trigonal Mg₂TeSe (P3m1, no. 156), substitutional Al impurity at the Mg site (Al_Mg), 1b site (1/3, 2/3, 0.46)
functional: HSE06 hybrid DFT
trap level E_t − E_v (0/+1): 2.60 eV
trap depth E_c − E_t (0/+1): 0.06 eV

cubic Mg₆ZrO₈ (Fm-3m, no. 225), (100) face, outermost layer O, subsurface Mg₄O₂ and, on the other side, outermost layer Mg₂ZrO₄, subsurface O
functional: r2SCAN meta-GGA
surface energy averaged over both terminations: 0.98 J/m2
energy of filled surface states above the top of the valence band: 0.37 eV
unoccupied surface-state depth (E_c − E_ss): 1.30 eV
mean direction-averaged surface stress (tensile positive): 2.5 N/m

orthorhombic Sr₂GaAlSe₅ (Cmc2₁, no. 36), substitutional Mg impurity at the Al site (Mg_Al)
functional: r2SCAN+rVV10 with HSE06 band edges
remark: further charges may be stable
no. of unpaired electrons for defect charge 0: 1
no. of unpaired electrons for defect charge -1: 0.00

ZnV3O8 (Iba2), (110) surface, ending in O over O and 2 O
functional: r2SCAN+U
V magnetic moment (topmost sites, within atomic spheres): 0.03 μB